- orthorhombic LaMoO₃ (space group Pnma): a symmetry test for piezoelectricity largest harvesting figure e31,f²/ε 0.0 GPa, hydrostatic piezoelectric coefficient 0.0 pC/N, largest piezoelectric shear coefficient 0.0 pC/N, largest coupling of a shear thickness vibration 0.0 %